DFT results

With LDA, we obtain for ZnGaYLa in F-43m a formation energy of -0.46 eV/atom.
With LDA, we obtain for ZnMgK2STe2 in Cm (remark: doubtful: it includes the strain energy of another functional's geometry) a formation energy of -0.98 eV/atom.
With r2SCAN, we obtain for PbNa2GeTe4 in I-42m a formation energy of -0.58 eV/atom.
With LDA, we obtain for GaAl2B6 in R-3m a formation energy of 0.08 eV/atom.
Calculations on KIBr in C2/m with mBEEF yield a formation energy of -1.39 eV/atom.
Calculations on Pd2BaP2 in I4/mmm with optB88-vdW yield a formation energy of -0.77 eV/atom.
With HSE06, we obtain for AlAgYLa in P4mm (remark: doubtful: it includes the strain energy of another functional's geometry) a formation energy of -0.40 eV/atom.
Calculations on Sc2GeSe in R-3m with RPA@r2SCAN (remark: doubtful: it includes the strain energy of another functional's geometry) yield a formation energy of -1.34 eV/atom.
Calculations on Ta6SeS in Pm-3 with r2SCAN yield a formation energy of 0.03 eV/atom.
With PBEsol, we obtain for InY3O6 in R3 a formation energy of -3.09 eV/atom.
With r2SCAN+SOC, we obtain for AgSc2C in R-3m a formation energy of -0.48 eV/atom.
Calculations on AgCu2 in P4/nmm with PET-OMat-S (machine-learned potential) yield a formation energy of 0.16 eV/atom.
Calculations on ZnIn2Zr in I4/mmm with PBEsol yield a formation energy of -0.21 eV/atom.
With PBEsol, we obtain for AlZn2Ag in Pmmn a formation energy of -0.03 eV/atom.
Calculations on GaAl2Mo3Sb3 in Fmm2 with MACE-MPA-0 (machine-learned potential) yield a formation energy of -0.04 eV/atom.
Calculations on CdZn3SeTe3 in R3m with PBEsol yield a formation energy of -0.45 eV/atom.
With PET-MAD-S 1.6 (machine-learned potential), we obtain for Cu2STe in I-42d a formation energy of -0.20 eV/atom.
With r2SCAN, we obtain for LiCuInAlSe4 in I-4 a formation energy of -0.90 eV/atom.
Calculations on BaRhGa in P4/nmm with PBEsol yield a formation energy of -0.57 eV/atom.
Calculations on Ta2SbAsO10 in P-4 with LDA (remark: doubtful: it includes the strain energy of another functional's geometry) yield a formation energy of -2.29 eV/atom.
Calculations on AlGa4N5 in I-4m2 with PET-OMAD-S (machine-learned potential) yield a formation energy of -0.78 eV/atom.
Calculations on OsLaSi3 in I4mm with optB86b-vdW yield a formation energy of -0.65 eV/atom.
With PBEsol, we obtain for CaLiRbTe2 in I-4m2 a formation energy of -1.18 eV/atom.
With WC, we obtain for Zr3B4 in Immm (remark: doubtful: it includes the strain energy of another functional's geometry) a formation energy of -0.88 eV/atom.